Computed values

formula; system; theory; length of the new Ga-O bond in the product [Å]
low-cristobalite SiO2(101) carrying 4.9 single (Q³) SiOH groups per 100 Å²; "reaction B-O-H* + GaMe3 → B-O-GaMe2* + CH4 (next cycle's ligand exchange; following O-H* + BCl3 → O-BCl2* + HCl and then O-BCl2* + H2O → O-BCl(OH)* + HCl and then O-BCl(OH)* + H2O → O-B(OH)2* + HCl; the grafted B is bonded to one O of the surface), 1.63 nm² cell"; r2SCAN+rVV10; 1.90